Computed values

## exit-channel complex of the gas-phase GeCl4 + AlH3 → GeHCl3 + AlH2Cl ligand exchange, singlet state
ωB97X-D3(BJ) results
d(Ge–Cl) for the bond broken by the reaction: 3.35 Å
Mayer bond order of the reaction's scissile Ge–Cl bond: 0.09
d(Al–H) for the bond broken by the reaction: 4.03 Å
Mayer bond order of the reaction's scissile Al–H bond: 0.00
separation of the germanium and hydrogen atoms between which the reaction forms a bond: 1.51 Å
bond order (Mayer) of the Ge–H bond formed on going from reactants to products: 0.91

## gaseous GeClI3⁺, doublet, cation of: chlorotriiodogermane
ωB97X-D3(BJ) results
R_Ge–Cl: 2.084 Å
shortest center-to-ligand Ge-I distance: 2.408 Å
maximum centre-to-ligand Ge–I distance: 2.515 Å
Cl-Ge-I bond angle (min.): 111 deg
θ_max(Cl–Ge–I): 117 deg
minimum bond angle θ(I–Ge–I): 79 deg

## exit-channel complex of the gas-phase GeCl4 + AlI3 → GeCl3I + AlClI2 ligand exchange, singlet state
ωB97X-D3(BJ) results
d(Ge–Cl) for the bond broken by the reaction: 3.65 Å
Mayer bond order of the reaction's scissile Ge–Cl bond: 0.04
d(Al–I) for the bond broken by the reaction: 4.23 Å
Mayer bond order of the reaction's scissile Al–I bond: 0.00
separation of the germanium and iodine atoms between which the reaction forms a bond: 2.42 Å
bond order (Mayer) of the Ge–I bond formed on going from reactants to products: 1.20